First-principles data

r²SCAN+U run on monoclinic Mn2Zn3Si4O14 (C2/c) finished: effective density of valence states at 300 K = 4.8e+20 per cm³, distance to the next valence band of its spin = 0.12 eV, distance to the valence top of the other spin = 0.76 eV